Computed values

According to harmonic transition-state theory on r²SCAN+rVV10//rev-vdW-DF2, *N2H4 → *NH2NH + *H on CH2CHCH2*-precovered Rh(211), 2.8 CH2CHCH2* nm⁻² (lateral cell area: 1.07 nm²) (remark: the same calculation in rev-vdW-DF2 missed its lab check on clean surfaces' barriers; any barrier to entering the layer is left out; the slab's lower magnetic state isn't used) has a log10 of the reactive sticking probability at 300 °C, assuming no blocking by the layer of 0.0.

According to r²SCAN, an O atom (bonded to 2 In and 2 Zn; 3.29 Å from the defect) at interstitial H (charge +1; as a hydroxyl; nearest metals Zn at 2.4 Å, Zn at 2.5 Å, In at 2.7 Å, In at 2.7 Å and Zn at 3.0 Å) in amorphous indium-zinc oxide (1:2 In:Zn) (remark: not checked against measurements; a learned potential made the glass; without the cell's charged background, about 0.2 eV higher per unit of positive charge; with the core hole its sign may differ) has an initial-state O 1s core-level binding energy shift relative to the O average in the defect-free film of -0.06 eV and a defect-induced initial-state shift in the O 1s binding energy of the same atom of -0.14 eV.

According to r²SCAN+rVV10, the band of the bend of OH bonded to Si (mixed with the motion of the slab's own bonds; Si-O stretch of OH bonded to Si; one mode per cell) at the reacting site before the step O-H* + SiMe3(OEt) → O-SiMe3* + EtOH on amorphous SiO2 with 4.1 OH/nm² (A_cell = 1.5 nm²) (remark: such values missed their lab check in r2SCAN+rVV10; one small patch, and a learned potential made the glass; less sure, as it couples to atoms that were held) has a harmonic frequency of 868 cm-1.

At the r²SCAN+rVV10//rev-vdW-DF2 level, the reaction CH3C(CH3)NCHCHN* → CH3C(CH2)NCHCHN* + H* on Al-terminated NiAl(100) (remark: the same calculation in rev-vdW-DF2 missed its lab check) shows a transition-state energy relative to the adsorbed reactant of 1.18 eV.